First-principles data

Crystal, Symmetry, Functional, Result
Al4SiC2, P3, DFT-r2SCAN, density 2.84 g/cm³; energy above competing phases 108 meV/atom; cohesive energy 4.95 eV/atom; states at Fermi level 0.15 per eV per atom
LiZnIn3Bi4(110) surface, P-42m, r2SCAN+rVV10, surface energy 0.45 J/m2
ScSn2SbS6, Pmn21, HSE06+D3, volume 22.1 Å³/atom
CoAlB3O7(OH), Fmm2, DFT-r2SCAN, energy above competing phases 60 meV/atom; cohesive energy 5.97 eV/atom